DFT results

Ca2AgAu2 (space group P4/mbm, tetragonal)
functional: DFT-r2SCAN
ρλ along the worst axis: 21.5 ×10⁻¹⁶ Ω m²